Simulation summary

At the DFT-r2SCAN level, CaMgAu in I4/mmm shows a N(EF) of 0.49 per eV per atom.

According to DFT-r2SCAN, Zr2ZnSb3 in P-4m2 has a N(EF) of 0.47 per eV per atom.

At the DFT-r2SCAN level, V4MnGa in P4/mmm shows a N(EF) of 0.74 per eV per atom.

At the DFT-r2SCAN level, Ti3AuO in Pm-3m shows a N(EF) of 0.65 per eV per atom.

At the r²SCAN+rVV10 level, TaSeAt in F-43m shows a N(EF) of 0.64 per eV per atom.

According to DFT-r2SCAN, BaAg2Al3 in C2/m has a N(EF) of 0.34 per eV per atom.

At the DFT-r2SCAN level, LaFe4Ga8 in I4/mmm shows a N(EF) of 0.39 per eV per atom.

At the DFT-r2SCAN level, Ta3NbFe8 in R3m shows a N(EF) of 0.99 per eV per atom.

At the DFT-r2SCAN level, Mn2Co2RhIrAl2 in P-4m2 shows a N(EF) of 0.46 per eV per atom.

At the DFT-r2SCAN level, NiAuAl in I4mm shows a N(EF) of 0.36 per eV per atom.

According to DFT-r2SCAN, YPd2Sn4 in Pnma has a N(EF) of 0.35 per eV per atom.

At the DFT-r2SCAN level, LaIrSn3 in Pmn2_1 shows a N(EF) of 0.35 per eV per atom.